{"compound": "La-Sc-Zn compound LaScZn₂", "space_group": "P4/mmm, No. 123", "method": "r2SCAN", "electronic density of states near the Fermi level (within about 0.2 eV) [states/eV per atom]": 0.990, "average v_F [10⁵ m/s]": 2.790}
{"compound": "In₂Ge (indium germanide)", "space_group": "Fm3̄m, No. 225", "system": "(110) face, 7.2 Å film", "method": "WC", "remark": "doubtful", "electronic density of states near the Fermi level (within about 0.2 eV) [states/eV per atom]": 0.510}
{"compound": "CaPd₂GeSi", "space_group": "I4mm, No. 107", "method": "PBEsol", "electronic density of states near the Fermi level (within about 0.2 eV) [states/eV per atom]": 0.519, "G_H [GPa]": 36.29, "E_Hill [GPa]": 97.85, "stiffness matrix element C11 [GPa]": 153.9, "stiffness matrix element C12 [GPa]": 62.10, "stiffness matrix element C13 [GPa]": 93.85}
{"compound": "Mg-Hf-Zr-Ag compound MgHfZrAg", "space_group": "P4mm, No. 99", "method": "PBEsol", "electronic density of states near the Fermi level (within about 0.2 eV) [states/eV per atom]": 0.532, "average v_F [10⁵ m/s]": 4.176, "G_H [GPa]": 40.14, "E_Hill [GPa]": 103.7, "stiffness matrix element C11 [GPa]": 138.5, "stiffness matrix element C12 [GPa]": 33.48}